DFT results

PET-MAD-S 1.6 (machine-learned potential) predicts that TaWPt2Te8 (P2/m, #10) has a cell volume per atom of 27 Å³ per atom.